{"formula": "CaTiNbIr2", "sg": "I-4m2", "case": "neutral Ca vacancy, 25-atom cell", "xc": "HISS", "DOS within ~0.4 eV of E_F [states/eV per atom]": 0.523}
{"formula": "HfZr2TiTe8", "sg": "#10", "xc": "vdW-DF-C09", "DOS within ~0.4 eV of E_F [states/eV per atom]": 0.382}
{"formula": "Th5Pb3", "sg": "P63/mcm", "case": "Ge substituting for Pb, 1 in 12", "xc": "DFT-HSE06", "DOS within ~0.4 eV of E_F [states/eV per atom]": 0.541}
{"formula": "Mg7Ga4", "sg": "P-6m2", "xc": "r2SCAN+SOC", "DOS within ~0.4 eV of E_F [states/eV per atom]": 0.279}
{"formula": "Ta2W2S7Te", "sg": "#1", "case": "neutral V(S) center (site 6 of 7), supercell of 24 atoms", "xc": "r2SCAN+D3(BJ)-ATM", "DOS within ~0.4 eV of E_F [states/eV per atom]": 0.321}
{"formula": "Mg3Y3PdCuGa", "sg": "P3", "case": "neutral Y interstitial, 27-atom cell", "xc": "DFT-HSE06", "DOS within ~0.4 eV of E_F [states/eV per atom]": 0.517}
{"formula": "Au2Sn3", "sg": "#167", "case": "Pt(Au) center, 1 of 12 replaced", "xc": "DFT-PBEsol", "DOS within ~0.4 eV of E_F [states/eV per atom]": 0.443}
{"formula": "Nb2Ru2Au", "sg": "#127", "case": "Ni(Au) center, 1 of 6 replaced", "xc": "r2SCAN+rVV10", "DOS within ~0.4 eV of E_F [states/eV per atom]": 0.611}
{"formula": "GdRu2Si2", "sg": "#139", "case": "Ga(Si) center, doped with 25% gallium", "xc": "DFT-r2SCAN", "DOS within ~0.4 eV of E_F [states/eV per atom]": 0.490, "spin polarisation near the Fermi level [%]": 1.70, "net spin magnetisation per cell [μB]": 14.61, "maximum site-projected spin moment [μB]": 6.855}
{"formula": "CaLaAuZn", "sg": "#216", "case": "Ni(Au) center, 1 of 8 replaced", "xc": "DFT-PBEsol", "DOS within ~0.4 eV of E_F [states/eV per atom]": 0.682}
{"formula": "MoP2", "sg": "Cmc21", "case": "In substituting for Mo, 25% In", "xc": "WC", "DOS within ~0.4 eV of E_F [states/eV per atom]": 0.294}
{"formula": "Ge2MnTe4", "sg": "#166", "case": "Bi(Mn) center, 1 of 4 replaced", "xc": "DFT (LDA)", "DOS within ~0.4 eV of E_F [states/eV per atom]": 0.411, "spin polarisation near the Fermi level [%]": 38.03, "net spin magnetisation per cell [μB]": 9.972, "maximum site-projected spin moment [μB]": 3.998}
{"formula": "V12MnAl3", "sg": "#47", "case": "neutral v(V) center (site 2 of 5), supercell of 32 atoms", "xc": "DFT-r2SCAN", "DOS within ~0.4 eV of E_F [states/eV per atom]": 1.026}
{"formula": "LaAgIn5", "sg": "#123", "case": "Sr(La) center, 1 of 4 replaced", "xc": "r2SCAN+SOC", "DOS within ~0.4 eV of E_F [states/eV per atom]": 0.435}
{"formula": "CoNi6Ge4", "sg": "#156", "case": "neutral V(Ge) center (next to 10 Ni), supercell of 33 atoms", "xc": "rev-vdW-DF2", "DOS within ~0.4 eV of E_F [states/eV per atom]": 0.726}
{"formula": "CaCu2O3", "sg": "#59", "xc": "MS-B86bl", "DOS within ~0.4 eV of E_F [states/eV per atom]": 0.270}
{"formula": "CsCuF3", "sg": "I4/mcm", "case": "neutral Cu vacancy, 30-atom cell", "xc": "DFT-HSE06", "DOS within ~0.4 eV of E_F [states/eV per atom]": 0.208}
{"formula": "Sc3RuCo2Ga3", "sg": "#157", "xc": "HISS", "remark": "doubtful: the run may have ended in a false, metastable or unconverged electronic or spin state", "DOS within ~0.4 eV of E_F [states/eV per atom]": 0.539, "spin polarisation near the Fermi level [%]": -24.21, "maximum site-projected spin moment [μB]": 1.767}
{"formula": "VCo7", "sg": "#225", "case": "Ta(V) center, 1 of 4 replaced", "xc": "AM05", "remark": "doubtful", "DOS within ~0.4 eV of E_F [states/eV per atom]": 1.210, "spin polarisation near the Fermi level [%]": -47.08, "net spin magnetisation per cell [μB]": 34.31, "maximum site-projected spin moment [μB]": 1.770}
{"formula": "BaCaGa2Si2", "sg": "#194", "case": "neutral V(Si) center, supercell of 36 atoms", "xc": "DFT-r2SCAN", "DOS within ~0.4 eV of E_F [states/eV per atom]": 0.400}
{"formula": "RhPdIn2", "sg": "#123", "case": "neutral Pd(Rh) center, supercell of 32 atoms", "xc": "HSEsol", "DOS within ~0.4 eV of E_F [states/eV per atom]": 0.354}
{"formula": "TaW2SnS8", "sg": "Imm2", "xc": "SOGGA11", "DOS within ~0.4 eV of E_F [states/eV per atom]": 0.208}
{"formula": "MnFeCo2Ni4", "sg": "#99", "case": "neutral V(Fe) center, supercell of 32 atoms", "xc": "optPBE-vdW", "DOS within ~0.4 eV of E_F [states/eV per atom]": 1.261, "spin polarisation near the Fermi level [%]": -6.54, "net spin magnetisation per cell [μB]": 38.89, "maximum site-projected spin moment [μB]": 2.870}
{"formula": "TiTaRu6", "sg": "#123", "case": "neutral C(i) center, supercell of 32 atoms", "xc": "DFT-r2SCAN", "DOS within ~0.4 eV of E_F [states/eV per atom]": 0.958}
{"formula": "Pd2Ge", "sg": "P31m", "case": "In substituting for Pd (11-fold site), 1 in 18", "xc": "DFT-PBEsol", "DOS within ~0.4 eV of E_F [states/eV per atom]": 0.213}
{"formula": "InSn5GaBi", "sg": "#123", "xc": "GAM", "DOS within ~0.4 eV of E_F [states/eV per atom]": 0.547}
{"formula": "B2 PdCu", "sg": "#221", "case": "Na(Cu) center, 1 of 16 replaced", "xc": "r2SCAN+SOC", "remark": "doubtful: the average over energy may be far from the value at the Fermi level itself, and can even change the other way", "DOS within ~0.4 eV of E_F [states/eV per atom]": 0.889}
{"formula": "RhPt2Al4", "sg": "#12", "xc": "DFT-PBEsol", "DOS within ~0.4 eV of E_F [states/eV per atom]": 0.179}
{"formula": "MnGe2", "sg": "#140", "case": "Zn(Mn) center, 1 of 8 replaced", "xc": "r2SCAN+rVV10", "remark": "doubtful: the cells may differ in a second way, such as a distortion that only some of them made, so their differences needn't come from the stated change", "DOS within ~0.4 eV of E_F [states/eV per atom]": 0.396, "spin polarisation near the Fermi level [%]": -18.27, "net spin magnetisation per cell [μB]": 13.64, "maximum site-projected spin moment [μB]": 3.381}
{"formula": "MoReS3Se", "sg": "#8", "xc": "rVV10", "remark": "doubtful: the average over energy may be far from the value at the Fermi level itself, and can even change the other way", "DOS within ~0.4 eV of E_F [states/eV per atom]": 0.465}
{"formula": "PtIn5 (100)", "sg": "#11", "case": "12.5 Å slab", "xc": "DFT-r2SCAN", "DOS within ~0.4 eV of E_F [states/eV per atom]": 0.392}
{"formula": "famatinite Cu3SbS4", "sg": "#121", "case": "Na(Cu) center (site 1 of 2), 1 of 12 replaced", "xc": "DFT-PBEsol", "DOS within ~0.4 eV of E_F [states/eV per atom]": 0.313}